r2SCANh run on MgGa6Al5Nb3O24 in Cm, No. 8 finished: density = 4.85 g/cc, energy above the convex hull of competing phases = 29 meV per atom
r2SCAN+U run on CrTiVO6 in P42nm finished: density = 4.55 g/cc, energy above the convex hull of competing phases = 52 meV per atom
DFT-r2SCAN run on tetragonal yttrium oxyfluoride finished: density = 5.14 g/cc, energy above the convex hull of competing phases = 17 meV per atom, E_coh per atom = 6.81 eV atom⁻¹; vs measured: YOF (rhombohedral, R-3m): density 5.23 g/cm³ (powder, X-ray density, X-ray diffraction)
DFT-r2SCAN run on Au4Cd3Zn in Im-3m, No. 229 finished: density = 13.66 g/cc, energy above the convex hull of competing phases = 37 meV per atom, E_coh per atom = 2.48 eV atom⁻¹, electronic DOS g(EF) = 0.23 per eV per atom
r2SCAN+rVV10 run on MgGaB6 in Cmce, No. 64 finished: density = 3.48 g/cc, energy above the convex hull of competing phases = 131 meV per atom, E_coh per atom = 5.35 eV atom⁻¹
DFT-PBEsol run on CuBe4Si in F-43m, No. 216 finished: density = 3.80 g/cc, energy above the convex hull of competing phases = 166 meV per atom, electronic DOS g(EF) = 0.21 per eV per atom
DFT-r2SCAN run on ZnGa2SnP4 in I-4 finished: density = 4.34 g/cc, energy above the convex hull of competing phases = 4 meV per atom, E_coh per atom = 3.39 eV atom⁻¹
r2SCAN+rVV10 run on NaInSb4 in C2 finished: density = 5.48 g/cc, E_coh per atom = 2.67 eV atom⁻¹